Simulation summary

Calculations on the reaction [C5H9O2]* + MoO2Cl2 → Cl* + [C5H9O2]MoO2Cl at a full inhibitor layer of pivalic acid (bound by tBuCOOH + NH2* → C5H9O2* + NH3; 3.4 per nm²) on amorphous Si3N4 with 4.3×10¹⁴ cm⁻² NH2 and 4.3×10¹⁴ cm⁻² NH (cell footprint 1.16 nm², gas pressure set to 10 Pa) with transition-state theory on rev-vdW-DF2//r²SCAN+rVV10 (remark: not checked against measurements; a higher saddle may lie on the way; an unconfirmed saddle; its edge-sharing tetrahedra may be unusually reactive; one patch of a glass that a learned potential made; the slab has a lower form; with estimated vibrations) yield an Arrhenius activation energy of the reaction from the adsorbed state at 400 °C of 2.33 eV, a decadic logarithm of the rate coefficient in s⁻¹ for reaction out of the adsorbed state at 400 °C of -5.1 and a log10 of the reaction probability per surface collision at 400 °C of -20.5.
Calculations on the reaction TaCl5 → TaCl4* + Cl* at a full inhibitor layer of aniline (bound by aniline → C6H6N* + ½ H2; 2.0 per nm²), less one molecule per cell, on bare W(110) (1.48 nm² cell, gas at 10 Pa) with transition-state theory on r²SCAN+rVV10 (remark: not checked against measurements; the inhibitors move aside, over an unknown barrier; with estimated vibrations) yield an Arrhenius activation energy of the reaction from the adsorbed state at 400 °C of 0.10 eV, a log10 of the attempt frequency for reaction from the adsorbed state in s⁻¹ at 400 °C of 13.2, a decadic logarithm of the rate coefficient in s⁻¹ for reaction out of the adsorbed state at 400 °C of 12.5, a log10 of the back-reaction rate constant in s⁻¹ at 400 °C of 12.6 and a log10 of the forward rate per site in s⁻¹ at 400 °C, ignoring the reverse reaction of 4.0.
With transition-state theory on r²SCAN+rVV10, we obtain for the reaction O-H* + Hf(NMe2)4 → O-Hf(NMe2)3* + HNMe2 (Hf(NMe2)4 = tetrakis(dimethylamido)hafnium) at a full inhibitor layer of (diethylamino)trimethylsilane (bound by SiMe3(NEt2) + H* → SiC3H9* + C4H11N; 2.5 per nm²), less one molecule per cell, on amorphous HfO2 with 6.7 OH per nm² (1.19 nm² cell, gas at 10 Pa) (remark: not checked against measurements; from a constrained structure, not a true saddle; one patch of a glass that a learned potential made; the top may be a constrained point on the way into the layer; with estimated vibrations) an Arrhenius activation energy of the reaction from the adsorbed state at 250 °C of 0.21 eV, a log10 of the attempt frequency for reaction from the adsorbed state in s⁻¹ at 250 °C of 12.1, a decadic logarithm of the rate coefficient in s⁻¹ for reaction out of the adsorbed state at 250 °C of 10.0, a log10 of the back-reaction rate constant in s⁻¹ at 250 °C of 11.3 and a log10 of the reaction probability per surface collision at 250 °C of -0.4.
With transition-state theory on HSE06-D3(BJ)//r²SCAN+rVV10, we obtain for the reaction O-H* + MoO2Cl2 → O-MoO2Cl* + HCl at a full inhibitor layer of 2,2,6,6-tetramethyl-3,5-heptanedione (enol) (bound by Hthd + OH* → C11H19O2* + H2O; 1.4 per nm²), less one molecule per cell, on a-SiO2 (4.1 OH/nm²) (cell footprint 1.45 nm², gas pressure set to 10 Pa) (remark: not checked against measurements; one patch of a glass that a learned potential made; the slab has a lower form; with estimated vibrations) an Arrhenius activation energy of the reaction from the adsorbed state at 400 °C of 0.62 eV, a decadic logarithm of the rate coefficient in s⁻¹ for reaction out of the adsorbed state at 400 °C of 8.6, a log10 of the back-reaction rate constant in s⁻¹ at 400 °C of 9.4, an Arrhenius-form activation energy for release of the gaseous product from the surface at 400 °C of 0.44 eV, a base-10 logarithm of the product desorption rate constant in s⁻¹ at 400 °C of 12.4 and a log10 of the reaction probability per surface collision at 400 °C of -1.8.
Calculations on the reaction CoCp(CO)2 → C7H4CoO2* + H* (by C-H scission; CoCp(CO)2 = dicarbonyl(cyclopentadienyl)cobalt) at a full inhibitor layer of acetylacetone (enol) (bound by Hacac → C5H7O2* + ½ H2; 2.5 per nm²) on bare Ru(0001) (1.57 nm² cell, gas at 10 Pa) with transition-state theory on r²SCAN+rVV10 (remark: not checked against measurements; the inhibitors move aside, over an unknown barrier; with estimated vibrations) yield an Arrhenius activation energy of the reaction from the adsorbed state at 250 °C of 0.79 eV, a log10 of the attempt frequency for reaction from the adsorbed state in s⁻¹ at 250 °C of 11.6, a decadic logarithm of the rate coefficient in s⁻¹ for reaction out of the adsorbed state at 250 °C of 4.0, a log10 of the back-reaction rate constant in s⁻¹ at 250 °C of 8.7 and a log10 of the reaction probability per surface collision at 250 °C of -7.1.
Calculations on the reaction [C4H9S]* + Si2Cl6 → Cl* + [C4H9S]Si(SiCl3)Cl2 at a full inhibitor layer of butanethiol (bound by BuSH → C4H9S* + ½ H2; 6.1 per nm²), less one molecule per cell, on bare copper(111) (cell footprint 1.48 nm², gas pressure set to 10 Pa) with transition-state theory on optB88-vdW//r²SCAN+rVV10 (remark: not checked against measurements; with estimated vibrations) yield an Arrhenius activation energy of the reaction from the adsorbed state at 400 °C of 2.14 eV, a decadic logarithm of the rate coefficient in s⁻¹ for reaction out of the adsorbed state at 400 °C of -3.0, a log10 of the back-reaction rate constant in s⁻¹ at 400 °C of 0.8 and a log10 of the reaction probability per surface collision at 400 °C of -14.9.
With transition-state theory on rev-vdW-DF2//r²SCAN+rVV10, we obtain for the reaction AlMe2(OiPr) → C5H12AlO* + H* (by C-H scission; AlMe2(OiPr) = isopropoxodimethylaluminium) on bare molybdenum(110) (cell footprint 1.12 nm², gas pressure set to 10 Pa) (remark: this method missed its lab check on sticking probabilities; a lower path may exist; other bonds change too; with estimated vibrations) an Arrhenius activation energy of the reaction from the adsorbed state at 250 °C of 0.22 eV, a decadic logarithm of the rate coefficient in s⁻¹ for reaction out of the adsorbed state at 250 °C of 10.6, a log10 of the back-reaction rate constant in s⁻¹ at 250 °C of 1.4 and a log10 of the reaction probability per surface collision at 250 °C of 0.0.
Calculations on the reaction O-H* + MoO2Cl2 → O-MoO2Cl* + HCl at a full inhibitor layer of pyrrole (bound by pyrrole + OH* → C4H4N* + H2O; 2.7 per nm²) on a-Al2O3 (7.2 OH/nm²) (cell footprint 1.11 nm², gas pressure set to 10 Pa) with transition-state theory on r²SCAN+rVV10 (remark: not checked against measurements; one patch of a glass that a learned potential made; the slab has a lower form; with estimated vibrations) yield an Arrhenius activation energy of the reaction from the adsorbed state at 400 °C of 1.21 eV, a log10 of the attempt frequency for reaction from the adsorbed state in s⁻¹ at 400 °C of 13.2, a decadic logarithm of the rate coefficient in s⁻¹ for reaction out of the adsorbed state at 400 °C of 4.2, a log10 of the back-reaction rate constant in s⁻¹ at 400 °C of 10.3 and a log10 of the reaction probability per surface collision at 400 °C of -5.6.
Calculations on the reaction Mo(NtBu)2(NMe2)2 → Mo(NtBu)2(NMe2)* + NMe2* (Mo(NtBu)2(NMe2)2 = bis(tert-butylimido)bis(dimethylamido)molybdenum) at a full inhibitor layer of ethanol (bound by EtOH → C2H5O* + ½ H2; 6.7 per nm²) on bare TiN(100) (1.78 nm² cell, gas at 10 Pa) with transition-state theory on r²SCAN+rVV10 (remark: not checked against measurements; from a constrained structure, not a true saddle; with estimated vibrations) yield an Arrhenius activation energy of the reaction from the adsorbed state at 250 °C of 3.77 eV, a log10 of the attempt frequency for reaction from the adsorbed state in s⁻¹ at 250 °C of 8.6, a decadic logarithm of the rate coefficient in s⁻¹ for reaction out of the adsorbed state at 250 °C of -27.8 and a log10 of the reaction probability per surface collision at 250 °C of -42.3.
Calculations on the reaction O-H* + RuCpEt(CO)2 → O-RuEt(CO)2* + CpH (RuCpEt(CO)2 = dicarbonyl(cyclopentadienyl)(ethyl)ruthenium) on Cu2O(100) with 5.6 bridging OH per 100 Å² (model for the native oxide on copper) (cell footprint 1.43 nm², gas pressure set to 10 Pa) with transition-state theory on r²SCAN+rVV10 (remark: this method missed its lab check on sticking probabilities; a higher saddle may lie on the way) yield an Arrhenius activation energy of the reaction from the adsorbed state at 250 °C of 1.16 eV, a log10 of the attempt frequency for reaction from the adsorbed state in s⁻¹ at 250 °C of 12.0, a decadic logarithm of the rate coefficient in s⁻¹ for reaction out of the adsorbed state at 250 °C of 0.7, a log10 of the back-reaction rate constant in s⁻¹ at 250 °C of 11.3 and a log10 of the reaction probability per surface collision at 250 °C of -10.0.
Calculations on the reaction Ru(chd)(CO)3 → Ru(chd)(CO)2* + CO (Ru(chd)(CO)3 = tricarbonyl(1,3-cyclohexadiene)ruthenium) on amorphous MoO3 with 4.1 OH/nm² (model of the native oxide on Mo) (cell footprint 1.46 nm², gas pressure set to 10 Pa) with transition-state theory on optB88-vdW//r²SCAN+rVV10 (remark: r2SCAN+rVV10 missed its lab check on sticking probabilities; an electron probably moves on adsorption; from a constrained structure, not a true saddle; one patch of a glass that a learned potential made; with estimated vibrations) yield an Arrhenius activation energy of the reaction from the adsorbed state at 250 °C of 0.90 eV and a decadic logarithm of the rate coefficient in s⁻¹ for reaction out of the adsorbed state at 250 °C of 3.9.
With transition-state theory on HSE06-D3(BJ)//r²SCAN+rVV10, we obtain for the reaction O-H* + HfCl4 → O-HfCl3* + HCl at a full inhibitor layer of 3-hexyne (bound by hexyne + H* → C6H11*; 2.7 per nm²) on a-TiO2 (4.1 OH/nm²) (cell footprint 1.46 nm², gas pressure set to 10 Pa) (remark: not checked against measurements; a higher saddle may lie on the way; an unconfirmed saddle; one patch of a glass that a learned potential made; the rate leaves out the wait in a deeper state, so may be far too fast; with estimated vibrations) an Arrhenius activation energy of the reaction from the adsorbed state at 250 °C of 0.88 eV, a decadic logarithm of the rate coefficient in s⁻¹ for reaction out of the adsorbed state at 250 °C of 4.6, a log10 of the back-reaction rate constant in s⁻¹ at 250 °C of 12.7 and a log10 of the reaction probability per surface collision at 250 °C of 0.0.